{"compound": "TaWSe4", "space_group": "P-3m1, trigonal", "method": "PBE+D3(BJ)", "unit-cell edge length a [Å]": 3.353, "lattice parameter c [Å]": 25.42, "theoretical density [g/cm³]": 9.133, "average nearest-neighbor distance ⟨dNN⟩ [Å]": 2.565, "shortest W–X distance (X in the first shell) [Å]": 2.549, "maximum first-shell bond length around tungsten [Å]": 2.550, "experiment": "W0.50Ta0.50Se2 (alloy, CdCl2 type, R-3m): density = 8.999 g/cm³ (powder, X-ray density)"}